Calculated properties

Formula, Symmetry, Theory, Volume [Å³ per atom]
Na2Pd9Hg, P4/mmm, r2SCAN meta-GGA, 15.8
In5Nb3Ta9C8, "Pmm2, #25", DFT (PBEsol), 14.2
La3Pd2, R-3, r2SCAN meta-GGA, 28.2
CaPd9Hg2, Fmmm, r2SCAN meta-GGA, 16.4
RuBa6O8, "I4/mmm, #139", r2SCAN meta-GGA, 18.6
YI, "P4/nmm, #129", r²SCAN+rVV10, 33.7
WBaS4, "I41/a, #88", r2SCAN meta-GGA, 28.9
Zr5ScN4, "C2/m, #12", r2SCAN meta-GGA, 14.5